Calculated properties

r²SCAN+rVV10 run on wurtzite-structure AlN containing 25 at.% zinc and 12.5 at.% tantalum relative to total cations, stress-free, one quasi-random Al30Zn12Ta6N48 cell (remark: this method missed its lab check) finished: kt2 (electromechanical coupling) = 8.9 %
PBEsol run on wurtzite-type GaN with lutetium substituted on 33.3% of the cation sites, (0001) film at -1% biaxial strain, one quasi-random Ga32Lu16N48 cell (remark: not checked against measurements) finished: kt2 (electromechanical coupling) = 6.8 %
HSE06 run on anion-substituted WZ AlN ([P] = 2.08% of anions), stress-free, Al48PN47 cell (remark: the same calculation in r2SCAN+rVV10 missed its lab check) finished: kt2 (electromechanical coupling) = 7.0 %
r²SCAN+rVV10 run on wurtzite-structure GaN containing 12.5 at.% zinc and 12.5 at.% titanium relative to total cations, stress-free, one quasi-random Ga36Zn6Ti6N48 cell (remark: not checked against measurements) finished: kt2 (electromechanical coupling) = 2.5 %
r²SCAN+rVV10 run on wurtzite-type AlN with gadolinium substituted on 33.3% of the cation sites, (0001) film at +1% biaxial strain, one quasi-random Al32Gd16N48 cell (remark: this method missed its lab check) finished: kt2 (electromechanical coupling) = 12.0 %
r²SCAN+rVV10 run on wurtzite Al0.75Sc0.25N with Y on 8.33% of the cation sites, (0001) film at +3% biaxial strain, one quasi-random Al32Sc12Y4N48 cell (remark: this method missed its lab check) finished: kt2 (electromechanical coupling) = 30.7 %
PBEsol run on wurtzite-structure GaN containing 4.17 at.% calcium and 4.17 at.% zirconium relative to total cations, stress-free, one quasi-random Ga44Ca2Zr2N48 cell (remark: not checked against measurements) finished: kt2 (electromechanical coupling) = 2.7 %
LDA run on wurtzite GaN with Er on 16.7% of the cation sites, stress-free, one quasi-random Ga40Er8N48 cell (remark: not checked against measurements) finished: kt2 (electromechanical coupling) = 5.4 %
r²SCAN run on wurtzite-type ZnO with cadmium substituted on 25% of the cation sites, (0001) film at +2% biaxial strain, one quasi-random Zn36Cd12O48 cell (remark: not checked against measurements) finished: kt2 (electromechanical coupling) = 16.8 %
r²SCAN+rVV10 run on wurtzite-type Al0.83Sc0.17N with gallium substituted on 16.7% of the cation sites, stress-free, one quasi-random Al32Sc8Ga8N48 cell (remark: this method missed its lab check) finished: kt2 (electromechanical coupling) = 9.7 %
r²SCAN run on wurtzite GaN with Mg on 4.17% of the cation sites and Si on 4.17% of the cation sites, stress-free, one quasi-random Ga44Mg2Si2N48 cell (remark: not checked against measurements) finished: kt2 (electromechanical coupling) = 1.5 %
HSE06 run on wurtzite AlN with La on 33.3% of the cation sites, stress-free, one quasi-random Al32La16N48 cell (remark: the same calculation in r2SCAN+rVV10 missed its lab check) finished: kt2 (electromechanical coupling) = 3.3 %